Simulation summary

Calculations on PtNa2H6 (110) (No. 225) (5.1 Å thick) with TPSS yield an ionisation energy of 6.32 eV.

With DFT (PBEsol), we obtain for SnGe2SeTe2 (11-20) (No. 156) (4.2 Å thick) an ionisation energy of 4.52 eV.